Task: estimate the DFT-r2SCAN result for Ga<sub>2</sub>S<sub>2</sub>Te in I4<sub>1</sub>md, #109 ((110) in-plane biaxial strain of +0.75%).
Answer: lowest optical phonon at the zone centre (negative if imaginary) 51.94 cm⁻¹, mean electronic relative permittivity 5.783 and long-wavelength refractive index (mean over directions) 2.405

Task: estimate the SCAN result for Al<sub>2</sub>Cu<sub>2</sub>IrPtTi<sub>2</sub> in P-4m2, #115 (remark: doubtful: the average over energy may be far from the value at the Fermi level itself, and can even change the other way).
Answer: density of states within about 0.2 eV of the Fermi level 0.583 states/eV per atom

Task: estimate the DFT-r2SCAN result for MgZn2Sb2 in P-3m1.
Answer: formation energy -0.19 eV per atom

Task: estimate the r²SCAN+D3(BJ) result for tellurium disulfide in C2, #5 ([001]–[010] shear strain: +6.75%) (remark: doubtful: it relaxed to a cell whose proportions differ from the given one's by over 8%).
Answer: lowest optical phonon at the zone centre (negative if imaginary) 125.1 cm⁻¹

Q: What does M06-HF give for ZnBa<sub>2</sub>O<sub>3</sub> in Immm, #71 (at the lattice parameters of Sr<sub>2</sub>ZnO<sub>3</sub>)?
A: The computed smallest direct gap is 7.893 eV.

Task: estimate the DFT-HSE06 result for Co<sub>3</sub>HfSc<sub>2</sub> in P4/mmm, #123.
Answer: volume 16.4 Å³ per atom

Q: What does DFT-r2SCAN give for trigonal ordered HgS₀.₂₅Se₀.₂₅Te₀.₅ in P3m1, trigonal?
A: The density is 7.684 g/cm³, the mean distance to the nearest neighbour is 2.700 Å, the lattice constant a is 4.465 Å, the lattice constant c is 14.63 Å and the mean distance from the Hg site to its 4 nearest neighbours is 2.741 Å.

Task: estimate the MACE-MPA-0 (machine-learned potential) result for BiCuRb<sub>2</sub> in Cmcm, #63.
Answer: lowest optical phonon at the zone centre (negative if imaginary) -29.69 cm⁻¹